Calculations on a (001) slab of neodymium aluminum germanide (Nd2AlGe6) [C2/m, monoclinic] with r2SCAN (remark: on (001), next to Ge) yield a r2SCAN dissociative adsorption energy of H2 (adjacent fragments) of -0.31 eV.